DFT results

| crystal | symmetry | theory | result |
|---|---|---|---|
| LaSnF7 | P21/c | DFT-r2SCAN | elastic constant C44 50.4 GPa; elastic constant C55 36.8 GPa; elastic constant C66 29.8 GPa; elastic constant C15 19.0 GPa; elastic constant C25 -12.7 GPa; elastic constant C35 3.4 GPa |
| SrCu2GaS4 | I-42m | DFT-r2SCAN | elastic constant C11 128 GPa; elastic constant C12 73.5 GPa; elastic constant C13 43.4 GPa; elastic constant C33 69.3 GPa; elastic constant C44 29.0 GPa; elastic constant C66 33.8 GPa |
| Fe3Zn5 | Cmmm | DFT-r2SCAN | elastic constant C44 79.5 GPa; elastic constant C55 109 GPa; elastic constant C66 76.8 GPa |
| C11H21O2P | P-1 | r²SCAN+rVV10 | elastic constant C45 1.2 GPa; elastic constant C46 -1.7 GPa; elastic constant C56 -1.5 GPa |
| KSrScSi2O7 | P21/c | DFT-r2SCAN | elastic constant C46 -5.3 GPa |
| Dy3Cu4Ge4 | Immm | DFT-r2SCAN | elastic constant C44 69.2 GPa; elastic constant C55 72.7 GPa; elastic constant C66 92.2 GPa |
| Mg14CdZnO16 | P4/mmm | DFT-r2SCAN | elastic constant C11 294 GPa; elastic constant C12 102 GPa; elastic constant C13 102 GPa; elastic constant C33 293 GPa; elastic constant C44 138 GPa; elastic constant C66 139 GPa |
| C16H32N2O9 | C2 | r²SCAN+rVV10 | elastic constant C46 0.8 GPa |
| Zn2Mn(AsO4)2 | P-1 | r²SCAN+U | elastic constant C44 43.0 GPa; elastic constant C55 29.5 GPa; elastic constant C66 56.5 GPa; elastic constant C14 -8.8 GPa; elastic constant C15 31.3 GPa; elastic constant C16 6.0 GPa |
| LiRuSn4 | I4/mcm | DFT-r2SCAN | elastic constant C11 163 GPa; elastic constant C12 33.5 GPa; elastic constant C13 40.4 GPa; elastic constant C33 151 GPa; elastic constant C44 42.3 GPa; elastic constant C66 66.6 GPa |
| Y3Ga3Si | Imm2 | DFT-r2SCAN | elastic constant C11 176 GPa; elastic constant C12 46.2 GPa; elastic constant C13 35.3 GPa; elastic constant C22 121 GPa; elastic constant C23 43.8 GPa; elastic constant C33 182 GPa |
| La7Ir4Pd | Cm | DFT-r2SCAN | elastic constant C11 92.5 GPa; elastic constant C12 48.9 GPa; elastic constant C13 41.8 GPa; elastic constant C22 93.2 GPa; elastic constant C23 40.7 GPa; elastic constant C33 86.8 GPa |